Calculated properties

formula	space group	measured	functional	result
orthorhombic Gd4Mg2Pd3	Cmmm	-	r2SCAN	largest atomic moment 7.13 μB; magnetisation 0.00 T; size of the spin polarisation at Fermi level 7 %; lead of parallel spins over the best other order -14 meV per magnetic atom
orthorhombic Ca2NaS4Sc	Cmmm	-	r²SCAN+rVV10	volume 21.5 Å³ per atom
trigonal CdMnO2	P3m1	-	r²SCAN+U	magnetic moment 0.00 μB per atom
rhombohedral Lu2Po2S	R-3m	-	HSE06+D3	density 9.46 g/cm³; energy above competing phases 123 meV/atom
ZnCN2	R-3m	-	r2SCAN	formation energy -0.10 eV per atom
orthorhombic F7Fe2Rb	Pmc2_1	-	r²SCAN+U	magnetic moment 0.00 μB per atom
hexagonal mercuric oxide	P6_3/mmc	HgO (Pnma): density = 11.14 g/cm³ (293 K, red form), cohesive energy = 401.32 kJ/mol (enthalpy of atomisation at 298 K)	r²SCAN+rVV10	density 12.52 g/cm³; energy above competing phases 220 meV/atom; cohesive energy 2.02 eV/atom; states at Fermi level 0.24 per eV per atom
cation-ordered wurtzite N4WZn3	-	-	PBE	magnetic moment 0.00 μB per atom